First-principles data

At the r2SCAN level, interstitial O near the interfaces of the HfO2/SiO2 stack on Si(001) (in a-SiO2 at a distance of 1.1 Å from interface 1, where the upper Si(001) surface meets SiO2, attached to 2 Si when q = 0 and 2 Si when q = -2) (remark: one site in one model; the defect moves or rebonds away from this site; not converged with the cell's size; its depth differs with its charge; the same calculation in HSE06 missed its lab check) shows an effective correlation energy U (charge -1) of -8.71 eV.